Simulation summary

We ran harmonic transition-state theory on rev-vdW-DF2 on the reaction Ru(C6H6)(chd)* → Ru(cyclo[CH2CHCHCHCHCH])(C6H6)* + H* on Ru(0001) precovered with 1.3 chd per nm² (1.59 nm² cell, chd: 1,3-cyclohexadiene) (remark: this method missed its lab check on clean surfaces' barriers; the search may have missed a lower arrangement of the layer; may be too fast, as any rise to the separated fragments isn't counted) and found that its log10 of the forward rate constant in s⁻¹ (200 °C) is 3.7, its log10 of the forward rate constant in s⁻¹ (300 °C) is 5.3 and its log10 of the forward rate constant in s⁻¹ (400 °C) is 6.5.

When the elementary step cyclo[CH(CH$_{2}$CH$_{3}$)CH$_{2}$CH$_{2}$CH$_{2}$CH$_{2}$CH$_{2}$]* → cyclo[C(CH$_{2}$CH$_{3}$)CH$_{2}$CH$_{2}$CH$_{2}$CH$_{2}$CH$_{2}$]* + H* on the Mo(110) surface is calculated with harmonic transition-state theory on RPBE//rev-vdW-DF2 (remark: the reactant is unbound in this method, so this means little), the log10 of the forward rate constant in s⁻¹ (200 °C) is -1.8, the log10 of the forward rate constant in s⁻¹ (300 °C) is 0.6 and the log10 of the forward rate constant in s⁻¹ (400 °C) is 2.3.

When scission of surface-bound CCHC(O)CHC into surface-bound CCHCO and CHC on Rh(211) is calculated with harmonic transition-state theory on r²SCAN+rVV10//rev-vdW-DF2 (remark: the same calculation in rev-vdW-DF2 missed its lab check on barriers; the slab's lower magnetic state isn't used), the log10 of the forward rate constant in s⁻¹ (200 °C) is 8.2, the log10 of the forward rate constant in s⁻¹ (300 °C) is 9.1, the log10 of the forward rate constant in s⁻¹ (400 °C) is 9.7 and the log10 of the backward rate constant in s⁻¹ (300 °C, per site at unit coverages) is 0.9.